DFT results

Crystal & Functional & Shortest Ta-N distance (adsorbate Ta, surface N) [Å] & Shortest tantalum-tantalum bond from adsorbate to surface [Å] & Shortest F-Ta distance (adsorbate F, surface Ta) [Å] & Shortest N-Ta distance (adsorbate N, surface Ta) [Å] & Largest Ta-F bond length inside the adsorbate [Å] & r(Ta–N) within the adsorbate [Å] \\
\hline
Ta(NH)F2 on N-terminated ε-TaN(10-11) & rev-vdW-DF2 & 2.08 & 2.72 & 2.18 & 2.19 & 2.04 & 2.03 \\